Computed values

trigonal CrMgRbF6 [P312, No. 149], manganese substituting for chromium, 1 in 6 by r²SCAN+rVV10 => substitution energy 1.23 eV
triclinic CuClI [P-1, No. 2] by hybrid DFT (HSE06) (remark: doubtful: it includes the strain energy of another functional's geometry) => formation energy -0.40 eV per atom
NaHS [R3m], (11-20) surface, 6.6 Å film by hybrid DFT (HSE06) => distance between the film's outermost nuclei 5.630 Å, shortest distance between two atoms 1.346 Å
monoclinic PtBa6As2 [C2/m, No. 12] by PET-MAD-S 1.6 (machine-learned potential) => formation energy -0.99 eV per atom
trigonal Ti8C3P2N3 [P-3m1, No. 164] by vdW-DF-cx (remark: doubtful: it includes the strain energy of another functional's geometry) => formation energy -1.42 eV per atom
Ni6SnTe2 [I4mm], (100) surface, 3.7 Å film by optB88-vdW => density of states within about 0.2 eV of the Fermi level 1.191 states/eV per atom
hexagonal AlSr6Sb2 [P-62m, No. 189] by DFT (r2SCAN) => calculated band gap 0.00 eV
cubic Al2Y6C [Fm-3m, No. 225] by PET-OMat-S (machine-learned potential) (remark: without LO-TO splitting) => highest zone-center phonon frequency 444 cm⁻¹
Y4TeSe2 [R-3m], neutral Y vacancy (6-fold site), 28-atom cell, from the pure elements by rev-vdW-DF2 (remark: doubtful: it includes the strain energy of another functional's geometry) => formation energy 1.07 eV
monoclinic NaHClBr(010) surface [Cm, No. 8], 4.4 Å film by DFT-PBEsol => electron affinity 2.23 eV
monoclinic PtLa2Si2(010) surface [C2/m, No. 12], 4.3 Å film by HSE03 (remark: doubtful: it includes the strain energy of another functional's geometry) => surface energy 1.21 J/m²
monoclinic Sn5S6(010) surface [C2/m, No. 12], 5.6 Å film by DFT (r2SCAN) => mean distance to the nearest neighbour 2.618 Å, distance between the film's outermost nuclei 3.858 Å, shortest distance between two atoms 2.585 Å
Ga2Sc4O, (100) film, about 8 Å thick (on the ordered crystal's own axes), with Al for the outermost Sc by hybrid DFT (HSE06) => work function 3.69 eV
geikielite (magnesium metatitanate) [R-3, No. 148], lutetium substituting for magnesium, 1 in 8 by HISS => calculated widest gap near the Fermi level 3.473 eV, calculated gap between filled and empty levels 2.781 eV, net spin moment of the cell 1 μB, largest spin moment on one atom 0.738 μB [measured: undoped MgTiO3 (R-3): band gap 3.7 eV (298 K)]
VPd12 [Im-3], Zn substituting for Pd, 1 in 24 by DFT-PBEsol => substitution energy -1.16 eV
monoclinic Re5Ta2 [C2/m, No. 12] by DFT-PBEsol => formation energy -0.03 eV per atom
cubic manganese metal (Mn) [Fm-3m, No. 225], substitutional zinc, 1 in 27 by MACE-MPA-0 (machine-learned potential) => substitution energy 0.31 eV
tetragonal UPAs(100) surface [P4/nmm, No. 129], 9.5 Å film by DFT (r2SCAN) => density of states within about 0.2 eV of the Fermi level 0.603 states/eV per atom, spin polarisation near the Fermi level 73.49 %, largest spin moment on one atom 2.110 μB
tetragonal Ti4TaC5 [I4/m, No. 87], fluorine substituting for carbon (next to 2 Ta and 4 Ti), 1 in 15 by PET-MAD-S 1.6 (machine-learned potential) => substitution energy -3.17 eV
hexagonal Bi3Ga3Y10 [P-62m, No. 189], neutral argon interstitial defect, 32-atom cell, from the pure elements by DFT (r2SCAN) => formation energy 2.55 eV
NpIr2 [Fd-3m], Hf substituting for Np, 1 in 8 by DFT-PBEsol => density of states within about 0.4 eV of the Fermi level 1.981 states/eV per atom, spin polarisation near the Fermi level 58.57 %, net spin moment of the cell 21.99 μB, largest spin moment on one atom 3.099 μB
KMgSbCl6 [P312], (11-20) surface, 10.0 Å film by HISS => electron affinity 3.33 eV
Ni3AgAl4 [P4/mmm], (110) surface, 4.1 Å film by hybrid DFT (HSE06) => calculated band gap 0.00 eV
monoclinic ordered PdTe0.5SeS0.5 [P21, No. 4] by hybrid DFT (HSE06) => calculated band gap 0.00 eV